Simulation summary

* gaseous MoCl(NCMe)2, name: bis(acetonitrile)chloromolybdenum: B2GP-PLYP-D3(BJ)//ωB97X-D3(BJ) ΔE$_{elec}$ (quartet − sextet) 0.06 eV
* gaseous Mo(C4H6)⁻, sextet, anion of: (butadiene)molybdenum: B2GP-PLYP-D3(BJ)//ωB97X-D3(BJ) (remark: a ground state's spin is unsure) ΔE$_{elec}$ (quartet − sextet) -0.22 eV
* gaseous Mo(PH3)⁻, sextet, anion of: (phosphine)molybdenum: B2GP-PLYP-D3(BJ)//ωB97X-D3(BJ) (remark: the quartet is spin-contaminated, so the true gap may differ much; the ion is at best metastable) ΔE$_{elec}$ (quartet − sextet) 0.36 eV
* gaseous FeS⁻, sextet, anion of: iron monosulfide: r2SCAN-D4//ωB97X-D3(BJ) (remark: the quartet is spin-contaminated, so the true gap may differ much; a ground state's spin is unsure) ΔE$_{elec}$ (quartet − sextet) 0.12 eV
* gaseous FeF, name: iron monofluoride: ωB97M-V//ωB97X-D3(BJ) (remark: the quartet is spin-contaminated, so the true gap may differ much; a ground state's spin is unsure) ΔE$_{elec}$ (quartet − sextet) 0.02 eV
* gaseous Mo(PMe3)⁻, sextet, anion of: (trimethylphosphine)molybdenum: PBE0-D3(BJ)//ωB97X-D3(BJ) (remark: the quartet is spin-contaminated, so the true gap may differ much) ΔE$_{elec}$ (quartet − sextet) 0.31 eV
* gaseous WHCl⁻, sextet, anion of: chlorohydridotungsten: B2GP-PLYP-D3(BJ)//ωB97X-D3(BJ) ΔE$_{elec}$ (quartet − sextet) 0.28 eV
* gaseous Fe(O2CH)2⁺, sextet, cation of: bis(formato)iron: r2SCAN-D4//ωB97X-D3(BJ) ΔE$_{elec}$ (quartet − sextet) 0.28 eV
* gaseous Cr(CO)3⁻, sextet, anion of: tricarbonylchromium: B2GP-PLYP-D3(BJ)//ωB97X-D3(BJ) (remark: the quartet is spin-contaminated, so the true gap may differ much; a ground state's spin is unsure) ΔE$_{elec}$ (quartet − sextet) 0.47 eV
* gaseous Cr(PF3)⁻, sextet, anion of: (trifluorophosphine)chromium: ωB97M-V//ωB97X-D3(BJ) (remark: the quartet is spin-contaminated, so the true gap may differ much) ΔE$_{elec}$ (quartet − sextet) 0.44 eV
* gaseous MoCl(OMe)⁻, sextet, anion of: chloro(methoxo)molybdenum: B2GP-PLYP-D3(BJ)//ωB97X-D3(BJ) ΔE$_{elec}$ (quartet − sextet) 0.37 eV
* gaseous Mo(CO)(PF3)⁺, sextet, cation of: carbonyl(trifluorophosphine)molybdenum: ωB97M-V//ωB97X-D3(BJ) (remark: a ground state's spin is unsure) ΔE$_{elec}$ (quartet − sextet) 0.13 eV
* gaseous Mo(NMe2), name: (dimethylamido)molybdenum: B2GP-PLYP-D3(BJ)//ωB97X-D3(BJ) ΔE$_{elec}$ (quartet − sextet) 0.50 eV
* gaseous NbBr⁻, sextet, anion of: niobium monobromide: PBE0-D3(BJ)//ωB97X-D3(BJ) (remark: a ground state's spin is unsure) ΔE$_{elec}$ (quartet − sextet) 0.45 eV